Computed values

## amorphous In-Ga-Zn oxide (In:Ga:Zn = 5:1:6), Ga atom (bonded to 4 O; 3.70 Å from the defect) at an O vacancy holding one H (charge +1; as H on metal; the missing O was bonded to 2 In and 2 Zn; nearest metals Zn at 2.0 Å, In at 2.2 Å, Zn at 2.2 Å, In at 2.3 Å and Ga at 3.7 Å)
r2SCAN meta-GGA results
remark: not checked against measurements; a learned potential made the glass; without the cell's charged background, about 0.2 eV higher per unit of positive charge; with the core hole its sign may differ
initial-state chemical shift of the Ga 1s binding energy from its mean in the defect-free film: 0.03 eV
ΔE_B(Ga 1s, initial state) with respect to the same site in the defect-free cell: 0.12 eV

## am-InGaZnO4, Ga atom (bonded to 4 O; 3.13 Å from the defect) at interstitial H (charge -1; as H on metal; nearest metals Ga at 1.6 Å, Ga at 2.6 Å, In at 2.7 Å, Zn at 2.9 Å and Ga at 3.0 Å)
r2SCAN meta-GGA results
remark: not checked against measurements; a learned potential made the glass; usually not the lowest form at this charge; without the cell's charged background, about 0.2 eV higher per unit of positive charge; with the core hole its sign may differ
initial-state chemical shift of the Ga 1s binding energy from its mean in the defect-free film: 0.07 eV
ΔE_B(Ga 1s, initial state) with respect to the same site in the defect-free cell: -0.10 eV

## am-Ga2O3, Ga atom (bonded to 5 O; 3.19 Å from the defect) at interstitial H (charge +1; as a hydroxyl; nearest metals Ga at 2.5 Å, Ga at 2.6 Å, Ga at 2.6 Å, Ga at 3.2 Å and Ga at 3.3 Å)
r2SCAN meta-GGA results
remark: not checked against measurements; a learned potential made the glass; without the cell's charged background, about 0.2 eV higher per unit of positive charge; with the core hole its sign may differ
initial-state chemical shift of the Ga 1s binding energy from its mean in the defect-free film: 0.20 eV
ΔE_B(Ga 1s, initial state) with respect to the same site in the defect-free cell: 0.08 eV

## amorphous InGaO_x (In/Ga = 1/2), Ga atom (bonded to 4 O; 3.51 Å from the defect) at interstitial H (charge +1; as a hydroxyl; nearest metals Ga at 2.3 Å, In at 2.5 Å, In at 2.5 Å, Ga at 2.7 Å and Ga at 2.9 Å)
r2SCAN meta-GGA results
remark: not checked against measurements; a learned potential made the glass; without the cell's charged background, about 0.2 eV higher per unit of positive charge; with the core hole its sign may differ
initial-state chemical shift of the Ga 1s binding energy from its mean in the defect-free film: 0.17 eV
ΔE_B(Ga 1s, initial state) with respect to the same site in the defect-free cell: 0.10 eV

## amorphous GaZnO_x (Ga/Zn = 1/2), Ga atom (bonded to 4 O; 2.53 Å from the defect) at an O vacancy (charge +2; the missing O was bonded to 1 Ga and 2 Zn; nearest metals Zn at 2.1 Å, Ga at 2.5 Å, Zn at 2.5 Å, Ga at 2.6 Å and Ga at 3.7 Å)
r2SCAN meta-GGA results
remark: not checked against measurements; a learned potential made the glass; without the cell's charged background, about 0.2 eV higher per unit of positive charge; with the core hole its sign may differ
initial-state chemical shift of the Ga 1s binding energy from its mean in the defect-free film: 0.20 eV
ΔE_B(Ga 1s, initial state) with respect to the same site in the defect-free cell: 0.31 eV

## In-Ga-Zn oxide (amorphous, 3:1:2 metal atomic ratio), Ga atom (bonded to 4 O; 3.55 Å from the defect) at an O vacancy holding one H (charge -1; as H on metal; the missing O was bonded to 3 In; nearest metals In at 1.5 Å, In at 2.2 Å, Ga at 2.5 Å, In at 2.7 Å and In at 3.5 Å)
r2SCAN meta-GGA results
remark: not checked against measurements; a learned potential made the glass; it may ionize in a larger cell; metals trap two of the electrons, and in HSE06 such forms are almost never as stable as charge +1; includes a lasting rearrangement of the glass; without the cell's charged background, about 0.2 eV higher per unit of positive charge; with the core hole its sign may differ
initial-state chemical shift of the Ga 1s binding energy from its mean in the defect-free film: 0.10 eV
ΔE_B(Ga 1s, initial state) with respect to the same site in the defect-free cell: 0.11 eV

## In-Ga-Zn oxide (amorphous, 1:3:2 metal atomic ratio), Ga atom (bonded to 4 O; 3.63 Å from the defect) at an O vacancy holding two H (charge 0; as two H on metals; the missing O was bonded to 1 Ga and 3 Zn; nearest metals Ga at 1.8 Å, Zn at 2.0 Å, Zn at 2.2 Å, Zn at 2.2 Å and Ga at 3.0 Å)
r2SCAN meta-GGA results
remark: not checked against measurements; a learned potential made the glass; with the core hole its sign may differ
initial-state chemical shift of the Ga 1s binding energy from its mean in the defect-free film: -0.05 eV
ΔE_B(Ga 1s, initial state) with respect to the same site in the defect-free cell: 0.07 eV

## In-Ga-Zn oxide (amorphous, 1:1:4 metal atomic ratio), Ga atom (bonded to 3 O and 1 H; to 4 O without the defect; 1.87 Å from the defect) at an O vacancy holding one H (charge +1; as H on metal; the missing O was bonded to 2 Ga and 1 Zn; nearest metals Zn at 1.9 Å, Ga at 1.9 Å, Ga at 1.9 Å, Ga at 3.2 Å and Ga at 3.4 Å)
r2SCAN meta-GGA results
remark: not checked against measurements; a learned potential made the glass; without the cell's charged background, about 0.2 eV higher per unit of positive charge; with the core hole its sign may differ
initial-state chemical shift of the Ga 1s binding energy from its mean in the defect-free film: 0.63 eV
ΔE_B(Ga 1s, initial state) with respect to the same site in the defect-free cell: 0.80 eV

## amorphous In-Ga-Zn oxide (In:Ga:Zn = 4:2:3), Ga atom (bonded to 4 O; 3.20 Å from the defect) at interstitial H (charge -1; as H on metal; nearest metals Zn at 1.7 Å, In at 2.0 Å, Zn at 2.4 Å, Ga at 3.2 Å and In at 3.2 Å)
r2SCAN meta-GGA results
remark: not checked against measurements; a learned potential made the glass; usually not the lowest form at this charge; without the cell's charged background, about 0.2 eV higher per unit of positive charge; with the core hole its sign may differ
initial-state chemical shift of the Ga 1s binding energy from its mean in the defect-free film: 0.07 eV
ΔE_B(Ga 1s, initial state) with respect to the same site in the defect-free cell: -0.03 eV

## amorphous In-Ga-Zn oxide (In:Ga:Zn = 3:2:1), Ga atom (bonded to 4 O; 2.64 Å from the defect) at interstitial H (charge -1; as a hydroxyl; nearest metals Zn at 2.3 Å, In at 2.5 Å, Ga at 2.6 Å, In at 2.8 Å and In at 3.4 Å)
r2SCAN meta-GGA results
remark: not checked against measurements; a learned potential made the glass; it may ionize in a larger cell; metals trap two of the electrons, and in HSE06 such forms are almost never as stable as charge +1; without the cell's charged background, about 0.2 eV higher per unit of positive charge; with the core hole its sign may differ
initial-state chemical shift of the Ga 1s binding energy from its mean in the defect-free film: -0.38 eV
ΔE_B(Ga 1s, initial state) with respect to the same site in the defect-free cell: 0.27 eV

## In-Ga-Zn oxide (amorphous, 1:4:1 metal atomic ratio), Ga atom (with a share of the trapped electrons; neighbours O at 1.86, 1.88 and 1.90 Å; nearest metal Ga at 2.52 Å; 1.61 Å from the defect) at an O vacancy (charge 0; the missing O was bonded to 3 Ga; nearest metals Ga at 1.6 Å, Ga at 1.7 Å, Ga at 2.4 Å, Ga at 2.8 Å and Ga at 3.2 Å)
r2SCAN meta-GGA results
remark: not checked against measurements; a learned potential made the glass; with the core hole its sign may differ
initial-state chemical shift of the Ga 1s binding energy from its mean in the defect-free film: 0.31 eV
ΔE_B(Ga 1s, initial state) with respect to the same site in the defect-free cell: 0.15 eV

## amorphous In-Ga-Zn oxide (In:Ga:Zn = 1:2:1), Ga atom (bonded to 4 O; to 5 O without the defect; 2.50 Å from the defect) at an O vacancy holding one H (charge +1; as H on metal; the missing O was bonded to 1 In, 2 Ga and 1 Zn; nearest metals Ga at 1.8 Å, In at 2.0 Å, Ga at 2.5 Å, Zn at 2.6 Å and Ga at 3.7 Å)
r2SCAN meta-GGA results
remark: not checked against measurements; a learned potential made the glass; without the cell's charged background, about 0.2 eV higher per unit of positive charge; with the core hole its sign may differ
initial-state chemical shift of the Ga 1s binding energy from its mean in the defect-free film: 0.25 eV
ΔE_B(Ga 1s, initial state) with respect to the same site in the defect-free cell: 0.14 eV

## In-Ga-Zn oxide (amorphous, 2:1:1 metal atomic ratio), Ga atom (bonded to 4 O; 3.01 Å from the defect) at an O vacancy holding two H (charge +2; as one H on metal and a hydroxyl; the missing O was bonded to 1 In, 1 Ga and 1 Zn; nearest metals Ga at 1.8 Å, Zn at 2.1 Å, In at 2.1 Å, Ga at 3.0 Å and Zn at 3.6 Å)
r2SCAN meta-GGA results
remark: not checked against measurements; a learned potential made the glass; includes a lasting rearrangement of the glass; without the cell's charged background, about 0.2 eV higher per unit of positive charge; with the core hole its sign may differ
initial-state chemical shift of the Ga 1s binding energy from its mean in the defect-free film: 0.44 eV
ΔE_B(Ga 1s, initial state) with respect to the same site in the defect-free cell: 0.03 eV

## In-Ga-Zn oxide (amorphous, 1:3:6 metal atomic ratio), Ga atom (bonded to 4 O; 3.82 Å from the defect) at interstitial H (charge +1; as a hydroxyl; nearest metals Zn at 2.4 Å, Zn at 2.5 Å, Zn at 2.5 Å, Zn at 2.6 Å and Ga at 2.8 Å)
r2SCAN meta-GGA results
remark: not checked against measurements; a learned potential made the glass; without the cell's charged background, about 0.2 eV higher per unit of positive charge; with the core hole its sign may differ
initial-state chemical shift of the Ga 1s binding energy from its mean in the defect-free film: 0.00 eV
ΔE_B(Ga 1s, initial state) with respect to the same site in the defect-free cell: 0.03 eV

## amorphous In-Ga-Zn oxide (In:Ga:Zn = 1:1:2), Ga atom (neighbours O at 1.82, 1.85 and 1.89 Å; H at 1.56 Å; nearest metal Ga at 2.97 Å; 1.56 Å from the defect) at interstitial H (charge -1; as H on metal; nearest metals Ga at 1.6 Å, Zn at 2.1 Å, Ga at 2.6 Å, Zn at 2.7 Å and Ga at 3.1 Å)
r2SCAN meta-GGA results
remark: not checked against measurements; a learned potential made the glass; usually not the lowest form at this charge; without the cell's charged background, about 0.2 eV higher per unit of positive charge; with the core hole its sign may differ
initial-state chemical shift of the Ga 1s binding energy from its mean in the defect-free film: 0.01 eV
ΔE_B(Ga 1s, initial state) with respect to the same site in the defect-free cell: -0.15 eV

## amorphous InGaO_x (In/Ga = 1/5), Ga atom (bonded to 5 O; 3.41 Å from the defect) at an O vacancy holding one H (charge -1; as H on metal; the missing O was bonded to 3 Ga; nearest metals Ga at 1.6 Å, In at 1.8 Å, Ga at 2.1 Å, Ga at 3.1 Å and Ga at 3.4 Å)
r2SCAN meta-GGA results
remark: not checked against measurements; a learned potential made the glass; metals trap two of the electrons, and in HSE06 such forms are almost never as stable as charge +1; without the cell's charged background, about 0.2 eV higher per unit of positive charge; with the core hole its sign may differ
initial-state chemical shift of the Ga 1s binding energy from its mean in the defect-free film: 0.17 eV
ΔE_B(Ga 1s, initial state) with respect to the same site in the defect-free cell: -0.18 eV

## In-Ga-Zn oxide (amorphous, 2:2:1 metal atomic ratio), Ga atom (bonded to 5 O; to 4 O without the defect; 3.98 Å from the defect) at interstitial H (charge -1; as H on metal; nearest metals Zn at 1.6 Å, In at 2.0 Å, In at 3.3 Å, Ga at 3.4 Å and In at 3.6 Å)
r2SCAN meta-GGA results
remark: not checked against measurements; a learned potential made the glass; usually not the lowest form at this charge; includes a lasting rearrangement of the glass; without the cell's charged background, about 0.2 eV higher per unit of positive charge; with the core hole its sign may differ
initial-state chemical shift of the Ga 1s binding energy from its mean in the defect-free film: 0.07 eV
ΔE_B(Ga 1s, initial state) with respect to the same site in the defect-free cell: -0.18 eV

## In-Ga-Zn oxide (amorphous, 3:1:1 metal atomic ratio), Ga atom (bonded to 4 O; 2.37 Å from the defect) at interstitial H (charge -1; as a hydroxyl; nearest metals Ga at 2.4 Å, Zn at 2.7 Å, Ga at 2.8 Å, Zn at 2.8 Å and Zn at 3.0 Å)
r2SCAN meta-GGA results
remark: not checked against measurements; a learned potential made the glass; it may ionize in a larger cell; metals trap two of the electrons, and in HSE06 such forms are almost never as stable as charge +1; includes a lasting rearrangement of the glass; without the cell's charged background, about 0.2 eV higher per unit of positive charge; with the core hole its sign may differ
initial-state chemical shift of the Ga 1s binding energy from its mean in the defect-free film: 0.03 eV
ΔE_B(Ga 1s, initial state) with respect to the same site in the defect-free cell: 0.05 eV